Computed values

trigonal Al3P2As (#156)
functional: WC
orientationally averaged effective hole mass (harmonic average): 0.309 m₀

tetragonal VCu2AgSe4 (#111)
functional: r²SCAN+SOC
orientationally averaged effective hole mass (harmonic average): 0.628 m₀

AgCu2AsS4 (Pmn21)
functional: r2SCAN
remark: doubtful
orientationally averaged effective hole mass (harmonic average): 0.299 m₀

tetragonal CdMgSi2As4 (#82)
functional: r2SCAN
orientationally averaged effective hole mass (harmonic average): 0.248 m₀
Hill shear modulus: 33.74 GPa
E_VRH: 86.80 GPa
maximum zone-centre vibrational frequency of the computational cell: 390.4 cm⁻¹
excess enthalpy over a mechanical mixture of I-42d MgSiAs2 and I-42d CdSiAs2: -1.767 meV/atom
Hill-averaged Poisson ratio: 0.286

rhombohedral Li2NaAsBr6 (#148)
functional: GAM
orientationally averaged effective hole mass (harmonic average): 2.563 m₀

monoclinic Hg2Zn4Se2TeS3 (#5)
functional: WC
orientationally averaged effective hole mass (harmonic average): 0.147 m₀

cubic SnIrZrLi (#216)
functional: vdW-DF-cx
orientationally averaged effective hole mass (harmonic average): 0.670 m₀

trigonal BaSrPCl (#156)
functional: PBEsol
remark: doubtful: two programs disagree under PBEsol
orientationally averaged effective hole mass (harmonic average): 1.978 m₀

rhombohedral NbScCa2O6 (#148)
functional: PBEsol
orientationally averaged effective hole mass (harmonic average): 0.742 m₀

Cs3Tl2InO6 (C2/m)
functional: PBEsol
remark: doubtful
orientationally averaged effective hole mass (harmonic average): 1.527 m₀

monoclinic AlInB2N4 (#6)
functional: PBEsol
orientationally averaged effective hole mass (harmonic average): 0.666 m₀
Hill shear modulus: 125.8 GPa
E_VRH: 320.6 GPa
Hill-averaged Poisson ratio: 0.274
polycrystalline P-wave velocity: 8.928 km s⁻¹

tetragonal V2LuYO8 (#119)
functional: r²SCAN+D3(BJ)-ATM
orientationally averaged effective hole mass (harmonic average): 4.997 m₀

rhombohedral InCaSCl (#160)
functional: LDA
orientationally averaged effective hole mass (harmonic average): 0.593 m₀

Cs3Rb3ZnHg2Te3 (Imm2)
functional: PBEsol
remark: doubtful
orientationally averaged effective hole mass (harmonic average): 1.349 m₀

Rb2K2BeP2 (R-3m)
functional: LDA
orientationally averaged effective hole mass (harmonic average): 1.543 m₀
maximum zone-centre vibrational frequency of the computational cell: 878.2 cm⁻¹

rhombohedral LaCsTe2 (#160)
functional: LDA
orientationally averaged effective hole mass (harmonic average): 0.587 m₀